Computed values

Task: estimate the r2SCAN+rVV10 result for tetragonal Hf₅AlPb₂ (I4/mcm).
Answer: magnetic moment 0.00 μB/atom